{"compound": "atomic hydrogen adsorbed on the Ru(10-15) surface at a cyclopentadienyl precoverage of 1.8 nm⁻²", "system": "slab area 1.69 × 10⁻¹⁴ cm² per cell", "method": "optB88-vdW//rev-vdW-DF2", "remark": "the same calculation in rev-vdW-DF2 missed its lab check on clean surfaces; the clean surface's cell may differ in width", "change in adsorption energy from the clean surface (positive if weaker) [eV]": 0.03}